Simulation summary

Task: estimate the r2SCAN with spin–orbit coupling result for C₁₆H₈Ag₂F₆N₂O₄ in C2/c.
Answer: SOC-induced valence-band spin splitting 0.00 meV, spin-splitting parameter α of the valence band 0.00 eV Å, conduction-electron spin splitting 0.00 meV and SOC-induced spin-splitting parameter α (conduction band) 0.00 eV Å

Task: estimate the r2SCAN+U shifted to the HSE06 gap result for Ni3VSb2(PO4)6 in R3.
Answer: refractive index n (λ → ∞) 2.13, high-frequency dielectric constant 4.55, optical constant n at 589 nm 2.23, double refraction at long wavelengths 0.128, refractive-index anisotropy at 589 nm 0.258 and E_onset (direct absorption, α = 1/μm) 1.23 eV